Calculated properties

formula & space group & system & functional & result \\
\hline
trigonal YRh$_3$In$_2$ & P-3m1 & - & DFT (r2SCAN) & electrons per atom (filled shells, Y 4d) 2.1; band centre from the Fermi level (filled shells, Y 4d) -3.09 eV; electrons per atom (filled shells, Rh 4d) 8.5; band centre from the Fermi level (filled shells, Rh 4d) -2.56 eV; electrons per atom (filled shells, In 5s) 1.0; band centre from the Fermi level (filled shells, In 5s) -6.70 eV \\
orthorhombic Y$_6$AuIn$_5$ & Cmmm & - & DFT (r2SCAN) & elastic constant (C11) 113 GPa; elastic constant (C12) 24.1 GPa; elastic constant (C13) 61.3 GPa; elastic constant (C22) 115 GPa; elastic constant (C23) 58.4 GPa; elastic constant (C33) 81.2 GPa \\
Ni2HfSb & P63/mmc & 121Sb Mössbauer spectrum & DFT (r2SCAN) & isomer shift against InSb (Sb) 3.37 mm/s; quadrupole coupling (Sb) -1.15 mm/s; field gradient Vzz (Sb) 2.63 ×10²¹ V/m²; field gradient's asymmetry (Sb) 0.00 \\
Sr2MnSnO6 & P4/mmm & - & r2SCAN+U & mean electron effective mass 0.41 m_e \\